Formula  Case  Functional  Remark  Result
N on O's site in a stack of orthorhombic Hf0.5Zr0.5O2 between W(001) electrodes with 6.0 more O per nm²  N = 7.5×10¹³ cm⁻², 1.3 Å from the electrode's outermost plane at interface 2, site with 1 Hf and 2 W bonds  hybrid DFT (HSE06)  one site in one model; not checked against measurements  formation energy at the metal gate Fermi level, chemical potentials from N₂ and O₂ molecules 2.85 eV
gas-phase reaction Mo(EtCp)2H2 + H2 → Mo(EtCp)H3 + EtCpH  -  ωB97M-V//PBE0-D3(BJ)  not checked against measurements; the saddle lies below the separated products; the products need a change of spin; oxidative addition wasn't searched  ΔH‡ (298 K), one step, relative to separated reactants 294.8 kJ mol⁻¹; one-step Gibbs free energy barrier at 298 K and 1 bar relative to the separated reactants 327 kJ mol⁻¹; one-step Gibbs free energy barrier at 500 K and 1 bar relative to the separated reactants 350 kJ mol⁻¹; one-step Gibbs free energy barrier at 700 K and 1 bar relative to the separated reactants 375 kJ mol⁻¹